P on Mg's site in MgO (Fm-3m) (charge +3) was studied in r2SCAN, where its P–O interatomic distance (6 closest O neighbours) equals 1.75 Å and its harmonic phosphorus–oxygen stretch constant for the 6 closest oxygen atoms equals 3.0 eV/Å². Substitutional P on the Hf site in monoclinic HfO2 (P2_1/c, no. 14) (relaxed off-site P configuration, +1 charge state) was studied in r2SCAN, where its phosphorus–oxygen separation for the 5th closest O in the combined coordination environment of P and its unrelaxed site equals 2.90 Å, its k_stretch(P–O) for the 5th closest O to P among those adjacent to it or to its initial site equals -1.6 eV/Å², its phosphorus–oxygen separation for the 6th closest O in the combined coordination environment of P and its unrelaxed site equals 2.97 Å, its k_stretch(P–O) for the 6th closest O to P among those adjacent to it or to its initial site equals -1.8 eV/Å², its phosphorus–oxygen separation for the 7th closest O in the combined coordination environment of P and its unrelaxed site equals 2.97 Å and its k_stretch(P–O) for the 7th closest O to P among those adjacent to it or to its initial site equals -1.3 eV/Å².